DFT results

* Pd2Au7 (P-31m, No. 162): rSCAN (remark: doubtful: it includes the strain energy of another functional's geometry) heat of formation -0.06 eV/atom
* CdTlGaSe2Te2 (C2, No. 5): r²SCAN heat of formation -0.46 eV/atom
* GaAl4P4Bi (R3m, No. 160): HSE (remark: doubtful: it includes the strain energy of another functional's geometry) heat of formation -0.47 eV/atom
* LiAgB2S4 (I-4, No. 82): RPA@r2SCAN heat of formation -0.73 eV/atom
* CdHg6Se5Te2 (R3m, No. 160): GGA-PBEsol heat of formation -0.22 eV/atom
* Sr2ZnCdC4N8 (Amm2, No. 38): r²SCAN heat of formation -0.54 eV/atom
* PbGeO4 (P-421m): r²SCAN heat of formation -1.31 eV/atom
* W2Mo2SiGe7 (I4mm): HSE heat of formation -0.10 eV/atom
* Ti3W3Au2 (R32, No. 155): rev-vdW-DF2 (remark: doubtful: it includes the strain energy of another functional's geometry) heat of formation -0.10 eV/atom
* ordered Sc0.6Al0.4N (C2/m, No. 12): GGA-PBEsol heat of formation -1.69 eV/atom
* ZrNb2Pd3Zn6 (Imm2, No. 44): r2SCAN+rVV10 heat of formation -0.31 eV/atom
* LaCo2GeSi (I4mm, No. 107): r2SCAN+rVV10 heat of formation -0.62 eV/atom
* RbLiCu2Br4 (I222, No. 23): MS-PBEl heat of formation -0.99 eV/atom
* Na2TlInBr4 (P2/m, No. 10): N12 heat of formation -1.09 eV/atom
* Mg4TeS2Se (Pmm2, No. 25): LAK heat of formation -1.41 eV/atom
* LaBiO2Te (I4mm): GGA-PBEsol heat of formation -1.98 eV/atom
* NbW2B6 (R-3m, No. 166): r²SCAN heat of formation -0.31 eV/atom
* Y3ScPt4 (P4/mmm, No. 123): r²SCAN heat of formation -1.29 eV/atom
* Hf2TiSiO8 (Cmm2): r²SCAN heat of formation -3.33 eV/atom
* ordered ZnS0.6Te0.4 (Imm2, No. 44): revTPSS (remark: doubtful: it includes the strain energy of another functional's geometry) heat of formation -0.54 eV/atom
* Mo2BSi (P63/mmc, No. 194): PET-OMat-S (machine-learned potential) heat of formation -0.32 eV/atom
* CaGa2S3Se (P1): DFT-LDA heat of formation -1.19 eV/atom
* Rh3PtGa2 (P-3m1, No. 164): HSE heat of formation -0.64 eV/atom
* AlRu2B2 (P4/mbm, No. 127): GGA-PBEsol heat of formation -0.36 eV/atom